First-principles data

Calculations on Pt5S4 [P21/c] with RPBE (remark: +1.44 eV on another face) yield an adsorption energy of atomic oxygen at the GGA-RPBE level of 1.75 eV. Calculations on the (001) surface of MnFe14Ga [Cmmm] with RPBE yield an adsorption energy of atomic oxygen at the GGA-RPBE level of -0.719 eV. Calculations on a (101)-oriented surface of SrZr2N3 [Pnma, No. 62] with RPBE (remark: relaxed again into space group Cmcm, with a volume 19% larger than its try's) yield an adsorption energy of atomic oxygen at the GGA-RPBE level of -1.547 eV. Calculations on the (210) surface of Rh2Ge [Pnma] with RPBE yield an adsorption energy of atomic oxygen at the GGA-RPBE level of 0.99 eV, a ΔE_OH* (RPBE) of 0.45 eV and a RPBE adsorption energy of O relative to that of OH of 0.55 eV. With RPBE, we obtain for the (301) surface of Pd4Ag5 [I4/mmm] an adsorption energy of atomic oxygen at the GGA-RPBE level of 1.644 eV, a ΔE_OOH* (RPBE) of 4.08 eV and a RPBE adsorption energy of O relative to that of OOH of -2.43 eV. Calculations on a (01-12)-oriented surface of Mn2Co3Si [P-3m1, No. 164] (slab: large) with RPBE yield an adsorption energy of atomic oxygen at the GGA-RPBE level of -0.927 eV. Calculations on a (001)-oriented surface of Pt5TlSi [P4/mmm, No. 123] (slab: large) with RPBE yield an adsorption energy of atomic oxygen at the GGA-RPBE level of 1.621 eV. Calculations on a (001)-oriented surface of Fe6AlGe [P4/mmm, No. 123] (slab: large) with RPBE yield an adsorption energy of atomic oxygen at the GGA-RPBE level of -1.152 eV. Calculations on a (110)-oriented surface of AgCuI2 [I-42d, No. 122] with RPBE (remark: relaxed again to a volume 10% larger than its try's) yield an adsorption energy of atomic oxygen at the GGA-RPBE level of 3.03 eV, a ΔE_CO* (RPBE) of -0.59 eV and a RPBE adsorption energy of O relative to that of CO of 3.62 eV. With RPBE, we obtain for the (310) surface of LiTi4N5 [I4/m] (slab: large) an adsorption energy of atomic oxygen at the GGA-RPBE level of -0.04 eV. With RPBE, we obtain for a (102)-oriented surface of ZnIn2SnAs4 [I-42m, No. 121] (remark: relaxed again to a volume 9% larger than its try's) an adsorption energy of atomic oxygen at the GGA-RPBE level of 0.96 eV, a ΔE_CO* (RPBE) of -0.06 eV and a RPBE adsorption energy of O relative to that of CO of 1.02 eV. Calculations on a (001)-oriented surface of Ti3Re2Cd [P4/mmm, No. 123] with RPBE yield an adsorption energy of atomic oxygen at the GGA-RPBE level of -2.13 eV. Calculations on a (001)-oriented surface of CaDy3Mn4Si4 [P4mm, No. 99] with RPBE yield an adsorption energy of atomic oxygen at the GGA-RPBE level of -1.56 eV, an adsorption energy of atomic nitrogen at the GGA-RPBE level of -1.21 eV and a RPBE adsorption energy difference E_ads(N) − E_ads(O) of 0.351 eV. Calculations on a (10-11)-oriented surface of La2Fe2Co15 [R-3m, No. 166] with RPBE yield an adsorption energy of atomic oxygen at the GGA-RPBE level of -1.113 eV. Calculations on a (131)-oriented surface of YTh5 [Cmmm, No. 65] with RPBE yield an adsorption energy of atomic oxygen at the GGA-RPBE level of -3.02 eV, a ΔE_CO* (RPBE) of -2.12 eV and a RPBE adsorption energy of O relative to that of CO of -0.90 eV. Calculations on a (001)-oriented surface of HfTaNb [P4/nmm, No. 129] (slab: large) with RPBE yield an adsorption energy of atomic oxygen at the GGA-RPBE level of -2.477 eV. With RPBE, we obtain for a (121)-oriented surface of orthorhombic yttrium nickelate an adsorption energy of atomic oxygen at the GGA-RPBE level of 2.36 eV, an adsorption energy of atomic chlorine at the GGA-RPBE level of 0.15 eV and a RPBE adsorption energy difference E_ads(O) − E_ads(Cl) of 2.21 eV. Calculations on a (201)-oriented surface of Pd8Ge2As [C2/m, No. 12] with RPBE yield an adsorption energy of atomic oxygen at the GGA-RPBE level of 1.41 eV, an adsorption energy of atomic carbon at the GGA-RPBE level of 3.44 eV and a RPBE adsorption energy difference E_ads(C) − E_ads(O) of 2.026 eV. Calculations on a (110)-oriented surface of Sc2IrAg [Fm-3m, No. 225] (slab: large) with RPBE yield an adsorption energy of atomic oxygen at the GGA-RPBE level of -2.05 eV. With RPBE, we obtain for a (10-14)-oriented surface of LaThN2 [R-3m, No. 166] an adsorption energy of atomic oxygen at the GGA-RPBE level of -1.348 eV. With RPBE, we obtain for CaPd4Au8 [I4/mmm, No. 139] (remark: +1.02 eV on another face) an adsorption energy of atomic oxygen at the GGA-RPBE level of 1.291 eV. With RPBE, we obtain for a (001)-oriented surface of Sr2Pt5Cu5 [Cmmm, No. 65] (slab: large) an adsorption energy of atomic oxygen at the GGA-RPBE level of 0.22 eV. Calculations on Fe4AlSi3 [P4/mmm, No. 123] with RPBE yield an adsorption energy of atomic oxygen at the GGA-RPBE level of -0.54 eV. With RPBE, we obtain for the (001) surface of W2B [I4/mcm] (slab: large) an adsorption energy of atomic oxygen at the GGA-RPBE level of -1.71 eV.